| formula | symmetry | theory | result |
|---|---|---|---|
| HfRh2Ge | #63 | DFT (r2SCAN) | states at Fermi level with spin-orbit coupling 0.49 per eV per atom |
| Al4ZnNi2Hf | #139 | DFT (r2SCAN) | states at Fermi level with spin-orbit coupling 0.38 per eV per atom; cohesive energy with spin-orbit coupling 4.40 eV/atom |
| Sn6Pd2Co | #14 | DFT (r2SCAN) | states at Fermi level with spin-orbit coupling 0.45 per eV per atom |
| InSn2Se3 | I4/mmm | r²SCAN+rVV10 | states at Fermi level with spin-orbit coupling 0.23 per eV per atom |
| Ti12GaSn3 | Pmmm | DFT (r2SCAN) | states at Fermi level with spin-orbit coupling 0.82 per eV per atom |
| Zr2PuK3Te6 | #12 | r²SCAN+rVV10 | states at Fermi level with spin-orbit coupling 0.43 per eV per atom |
| YRuSn2 | Cmcm | DFT (r2SCAN) | states at Fermi level with spin-orbit coupling 0.38 per eV per atom |
| Zn3AuMg2 | #166 | DFT (r2SCAN) | states at Fermi level with spin-orbit coupling 0.22 per eV per atom |
| IrNb2Hf | #216 | DFT (r2SCAN) | states at Fermi level with spin-orbit coupling 0.72 per eV per atom; cohesive energy with spin-orbit coupling 6.74 eV/atom |
| Ir2Sr3Ge3 | #63 | DFT (r2SCAN) | states at Fermi level with spin-orbit coupling 0.49 per eV per atom |
| La2CuSn4 | Amm2 | DFT (r2SCAN) | states at Fermi level with spin-orbit coupling 0.31 per eV per atom |
| Pd5Ca2Sb2 | #123 | DFT (r2SCAN) | states at Fermi level with spin-orbit coupling 0.34 per eV per atom |
| AuCuBa2Sb2 | #187 | r²SCAN+rVV10 | states at Fermi level with spin-orbit coupling 0.02 per eV per atom |
| Cu2IrSc3 | #164 | DFT (r2SCAN) | states at Fermi level with spin-orbit coupling 0.58 per eV per atom; cohesive energy with spin-orbit coupling 4.95 eV/atom |
| Ni2Hf3Sc | #26 | DFT (r2SCAN) | states at Fermi level with spin-orbit coupling 0.50 per eV per atom; cohesive energy with spin-orbit coupling 5.55 eV/atom |
| ordered AuIn0.5Al0.5 | #166 | DFT (r2SCAN) | states at Fermi level with spin-orbit coupling 0.35 per eV per atom |